Calculations on hexagonal dicobalt germanide with r²SCAN yield a √⟨v_F²⟩ of 2.29 10⁵ m/s.
With r²SCAN, we obtain for orthorhombic Sc3TiN4 (space group Cmmm) a √⟨v_F²⟩ of 7.15 10⁵ m/s, an a-axis plasma energy ħω_p of 4.65 eV, a plasma frequency along the b axis of 4.63 eV and a plasma frequency ω_p along c of 4.77 eV.